Calculated properties

Within HSE06, Ti in an interstitial position in diamond cubic Si [Fd-3m] (in its lowest form at each charge) is found to have a transition level above valence band (+2/+1) of 0.13 eV, a pressure coefficient of the transition level's height above the valence band (+2/+1) of -13 meV/GPa and a pressure coefficient of the transition level's depth below the conduction band (+2/+1) of -5 meV/GPa. Measurements on Si (Fd-3m) find a defect level above the valence band of 0.29 eV (for Ti, double donor, interstitial Ti). Within transition-state theory on r2SCAN+rVV10 (no better than guessing on published processes), the initial uptake of MoCl5 after the inhibitor bis(dimethylamino)dimethylsilane (100 Pa; a full layer wherever it stays) on amorphous WO3 (a proxy for native W oxide) versus amorphous SiO2 at OH surface densities of 4.1 and 4.1 nm⁻² respectively (precursor at 10 Pa) (remark: this method missed its lab check on sticking probabilities; first steps on ideal surfaces, not a film's selectivity; one patch of a glass that a learned potential made; the slab has a lower form; this approach missed its lab check on selectivity; uptake on oxidised W may be too high) is found to have a log10 of the uptake rate on oxidised W over that on SiO2 (250 °C) of 6.3. Within HSE06-D3(BJ)//r2SCAN+rVV10, the reaction N-H* + HfCl4 → N-HfCl3* + HCl on a-Si3N4 with 4.3 F/nm² and 4.3 NH/nm² (1.16 nm² cell) (remark: r2SCAN+rVV10 missed its lab check on barriers; its edge-sharing tetrahedra may be unusually reactive; one patch of a glass that a learned potential made; the slab has a lower form) is found to have an activation barrier (from the adsorbed state) of 1.19 eV and a transition-state energy (relative to the separated reactants) of 0.02 eV. Within HSE06 ΔSCF, an N atom (bonded to 2 Si at 1.61 to 1.64 Å with an angle of 142°; 2.7 Å from the defect's centre; 3.5 Å into the amorphous Si3N4 from the interface at the Ga face (0001) of GaN) at an N vacancy (charge 0; spin moment 1 μB; 5.1 Å into the amorphous Si3N4 from the interface at the Ga face (0001) of GaN) in a stack of Si3N4 on polar GaN surfaces (remark: atoms' shifts narrowly missed their lab check; one small model of the interface; the mean of any spin-split line; includes a wider rearrangement of the stack; atoms move off their sites; includes this model's interface dipole) is found to have a core-level N 1s binding-energy shift (relative to the mean line inside the GaN without the defect) of -1.88 eV. Within HSE06 on r2SCAN geometries, an O atom (bonded to 1 Ga and 3 Zn at 1.85 to 2.09 Å) in amorphous InGaZnO4 (cooled at 3 K/ps) (defect-free, quenched sample 4) (remark: such values missed their lab check; a learned potential made the glass) is found to have a quadrupole coupling C_Q of ¹⁷O of -3.24 MHz. wurtzite GaN with Er on 16.7% of the cation sites (stress-free, one quasi-random Ga40Er8N48 cell) was studied in PBEsol (remark: the same calculation in HSE06 missed its lab check; 4f levels left out), where its calculated band gap (counting any defect levels) equals 1.9 eV. Within r²SCAN, A15 Mo3Ir (remark: not checked against measurements; the lattice has imaginary phonons at 295 K in one or more functionals) is found to have a Fermi surface area summed over both spins of 34.1 Å⁻², a mean Fermi velocity of 3.69 ×10⁵ m/s and a density of states at the Fermi level of 1.09 states/(eV atom). Within RPBE at r2SCAN's lattice, Ge on La's site next to N on O's site in hexagonal La2O3 [P-3m1] (charge +2, at a 4-fold site of O, C1 symmetry, local vibrational mode: the 3rd highest of 3 found about its light atoms) (remark: its lab check passed, but had no case like this; further local modes may be missing) is found to have a harmonic wavenumber of 621 cm-1. Within B2GP-PLYP-D3(BJ)//ωB97X-D3(BJ), the gas-phase dissociative ionization e⁻ + Cu(NEt2) → Cu + NEt2⁺ (rearranged) + 2 e⁻ (remark: not checked against measurements) is found to have a thermochemical threshold energy at 0 K of 7.09 eV. oxygen vacancy with incorporated sulfur near the interface between amorphous Al2O3 and the amorphous InGaZnO4 beneath it (5.1 Å into the amorphous Al2O3 from interface 1) was studied in HSE06 (remark: one site in one model; a nearby site is lower; a lower state of another sort isn't counted; a lower structure may be missing; includes a wider rearrangement of the stack; not checked against measurements), where its passivation reaction energy (negative if exothermic) exchanging atoms with orthorhombic S8 (Fermi level at mid-gap of amorphous InGaZnO4) equals 0.36 eV and its passivation reaction energy (negative if exothermic) from H2S, releasing H2 (Fermi level at mid-gap of amorphous InGaZnO4) equals 0.78 eV. the surface reaction HCOOH_ads → CHOH_ads + O_ads on Rh(111) with 6.0 × 10¹⁴ cm⁻² of preadsorbed CO (1.01 nm² cell) was studied in optB88-vdW//rev-vdW-DF2 (remark: the same calculation in rev-vdW-DF2 missed its lab check on clean surfaces' barriers; the clean surface's value is doubtful), where its energy of the transition state less that on the clean surface, both relative to the gas equals 0.01 eV. Within HSE06 + one-dimensional multiphonon theory, Cr on Al's site in α-Al2O3 [R-3c] (net spin 3 μB at charge 0 and 4 μB at charge -1) (remark: from an extrapolated curve; such values missed their lab check badly, and real capture can be far faster) is found to have a direct multiphonon capture cross-section at 300 K (electron capture at charge 0) of 4.6e-16 cm², a direct multiphonon capture cross-section at 150 K (electron capture at charge 0) of 6e-16 cm², a direct multiphonon capture cross-section at 450 K (electron capture at charge 0) of 4.1e-16 cm², a direct multiphonon capture coefficient at 300 K (electron capture at charge 0) of 8.6e-09 cm³/s and an activation energy of the capture cross-section near 300 K (electron capture at charge 0) of -0.01 eV. a free-standing (111) film of 5 cation layers cut from cubic P-43m HfO2 (with 2 × (O replaced by NH) on each face per 44 Å² cell) was studied in r2SCAN+rVV10 (remark: not checked against measurements; the film left that phase as it relaxed, and what it became depends on the search; sensitive to the arrangement of H), where its effective coordination number in cation layer 1 (counted from the face with the higher vacuum level) equals 5.8, its effective coordination number in cation layer 2 (counted from the face with the higher vacuum level) equals 6.7, its effective coordination number in cation layer 3 (counted from the face with the higher vacuum level) equals 6.7, its effective coordination number in cation layer 4 (counted from the face with the higher vacuum level) equals 6.7 and its effective coordination number in cation layer 5 (counted from the face with the higher vacuum level) equals 5.8. Within LDA, Ni-substituted polar orthorhombic ZrO2 with Ni on 3.12% of cation sites and 1.56% of the O sites vacant to compensate it (stress-free, one quasi-random Zr31NiO63 cell, uniform polarization reversal through the tetragonal structure) (remark: not checked against measurements; probably an upper bound) is found to have a switching barrier of 35.2 meV per formula unit. the reaction of H2SO4 with SiF3–OSi(OH)3 (model compound for SiO2) that cleaves the Si–O linkage in aqueous solution (3 further explicit waters, etchant at 1 mol/L, its parts already together, an alternative to the lowest path found, associative path) was studied in ωB97M-V/C-PCM//B3LYP-D4 (remark: this method missed its lab check; rough, as a constrained structure stands in for a saddle), where its Gibbs energy barrier at 25 °C (largest rise from the reactants or any minimum reached first) equals 71.8 kJ/mol. A Cl atom (bonded to 3 Mo of the surface) of reacted MoO2Cl2 (split into ClMo (on Mo), 2 × O (on Mo) and Cl (on Mo)) on clean Mo(110) (coverage 0.89 per nm²) was studied in r2SCAN+rVV10 (remark: other products may be lower), where its shortest bond length Cl-Mo (to the surface) equals 2.52 Å, its longest bond length Cl-Mo (to the surface) equals 2.57 Å and its height above the adsorbate-free surface's top heavy atom equals 2.0 Å. The reaction O-[C3H9Si]* + ZnEt2 → O-ZnEt* + [C3H9Si]Et (ZnEt2 = diethylzinc) at a full inhibitor layer of (dimethylamino)trimethylsilane (bound by SiMe3(NMe2) + H* → SiC3H9* + C2H7N; 2.8 per nm²), less one molecule per cell, on amorphous SiO2 with 4.1 OH/nm² (1.45 nm² cell) was studied in r2SCAN+rVV10 (remark: not checked against measurements; one patch of a glass that a learned potential made; the slab has a lower form), where its transition-state energy (relative to the separated reactants) equals 1.42 eV, its activation barrier (from the adsorbed state) equals 2.21 eV, its reaction energy (from the separated reactants to the adsorbed products) equals -0.52 eV and its reaction energy (from the separated reactants to the separated products) equals 0.05 eV. Within B2GP-PLYP-D3(BJ)//ωB97X-D3(BJ), gaseous Ir(MeCp)⁻ (quartet, anion of: (methylcyclopentadienyl)iridium) is found to have an electronic energy of the doublet relative to the quartet of 0.61 eV. Within ωB97M-V//r2SCAN+rVV10, CO on GaN(0001) where each top Ga atom carries either OH (three in four) or H2O (one in four) (coverage 0.95 per nm², intact) (remark: not checked against measurements; the slab has an unscreened polarization field; the surface is metastable, as it has a lower form; at best metastable, as a reacted form is lower in r2SCAN+rVV10) is found to have an adsorption energy (negative if bound) of -0.17 eV. Within harmonic transition-state theory on RPBE//rev-vdW-DF2, the reaction Al(CH3)2(Cp)* → Al(CH3)(Cp)* + CH3* on Al-terminated γ-TiAl(110) (remark: the saddle has no imaginary mode on a rigid slab) is found to have a log10 of the backward rate constant in s⁻¹ (300 °C, per site at unit coverages) of 9.0 and a log10 of the reaction probability per collision from the gas (300 °C) of -8.0. Within r2SCAN on r2SCAN+rVV10 geometries, the reaction Ge-S + HF → Ge-F + H-S of one molecule with one Ge-S bond in amorphous GeS2 (at one 2.23 Å bond picked as typical, with the attacked Ge bonded to 4 S, and the leaving S to 2 Ge at an angle of 109° to the bond) (remark: barely checked against measurements; a learned potential made the glass; probably about 0.2 eV too low, to judge by coupled cluster on molecules) is found to have a transition-state energy (relative to the free gas and the empty glass) of 1.06 eV and an activation barrier (from the molecule's lowest state beside the bond) of 0.95 eV. a pair of neutral H and Cr atoms in vacuum (lowest electronic state found, relative to the separate atoms) was studied in scalar-relativistic PBE0 (remark: not checked against measurements), where its interaction energy (0.05 Å apart) equals 4865.1 eV, its interaction energy (0.07 Å apart) equals 3093.4 eV, its interaction energy (0.1 Å apart) equals 1840.3 eV, its interaction energy (0.125 Å apart) equals 1303.1 eV, its interaction energy (0.15 Å apart) equals 971.9 eV and its interaction energy (0.2 Å apart) equals 594.1 eV. Within r2SCAN+rVV10, the reaction Ru(EtCp)(dmpd) → C14H19Ru* + H* (by C-H scission; Ru(EtCp)(dmpd) = (2,4-dimethylpentadienyl)(ethylcyclopentadienyl)ruthenium) at a full inhibitor layer of acetylacetone (enol) (bound by Hacac → C5H7O2* + ½ H2; 2.5 per nm²) on bare Ru(0001) (1.57 nm² cell) (remark: not checked against measurements; the inhibitors move aside, over an unknown barrier) is found to have a transition-state energy (relative to the separated reactants) of 0.75 eV, an activation barrier (from the adsorbed state) of 1.73 eV, a shift of the transition-state energy by the inhibitor (inhibited less uninhibited surface, each at its best site) of 2.40 eV and a reaction energy (from the separated reactants to the adsorbed products) of 0.33 eV. gaseous Hf(MeCp)(NEt2)3 was studied in PBE0-D3(BJ), where its shortest Hf-C distance (centre to ligand) equals 2.533 Å, its longest Hf-C distance (centre to ligand) equals 2.547 Å, its shortest Hf-N distance (centre to ligand) equals 2.042 Å, its longest Hf-N distance (centre to ligand) equals 2.063 Å, its intrinsic atomic orbital charge on the central Hf equals 1.32 e and its Bader charge on the central Hf equals 2.38 e.